BEEF-vdW gives Zn substituting for Al in In2Al2P3As (space group Fmm2) (1 in 8) a calculated widest gap near the Fermi level of 1.213 eV and a calculated gap between filled and empty levels of 0.000 eV.
TASK gives a neutral gallium antisite on the aluminum site in InGaAl₂N₄ (space group I-42m) (calculated in a cell of 32 atoms) a calculated widest gap near the Fermi level of 2.948 eV and a calculated gap between filled and empty levels of 2.948 eV.
r2SCAN+rVV10 predicts that a neutral gallium interstitial in ScGaO₃ (space group R3) (calculated in a cell of 40 atoms) has a calculated widest gap near the Fermi level of 2.108 eV and a calculated gap between filled and empty levels of 0.944 eV.
In the lab, undoped ZnSe (zincblende, F-43m) shows a band gap of 2.7 eV (298 K). SCAN+rVV10 gives selenium-site tin in zinc-blende ZnSe (1 in every 16 substituted) a calculated widest gap near the Fermi level of 0.629 eV and a calculated gap between filled and empty levels of 0.000 eV.
HSEsol predicts that a neutral Si-on-Ge antisite (site 2 of 5) in SiGe5N8 (space group Pm) (28-atom cell) has a calculated widest gap near the Fermi level of 4.070 eV and a calculated gap between filled and empty levels of 4.070 eV.
DFT (r2SCAN) predicts that a neutral N vacancy (site 4 of 4) in Hf3Si3N8 (space group C2) (28-atom cell) has a calculated widest gap near the Fermi level of 1.337 eV and a calculated gap between filled and empty levels of 0.509 eV.
hybrid DFT (HSE06) gives silicon-site nickel in CdI2-type silicon(IV) sulfide (space group P-3m1) (1 in every 9 substituted) a calculated widest gap near the Fermi level of 1.779 eV and a calculated gap between filled and empty levels of 1.779 eV.
DFT (r2SCAN) predicts that bismuth-site silver in Bi₂O₂Se (bismuth oxyselenide) (space group I4/mmm) (1 in every 10 substituted) has a calculated widest gap near the Fermi level of 0.900 eV and a calculated gap between filled and empty levels of 0.239 eV.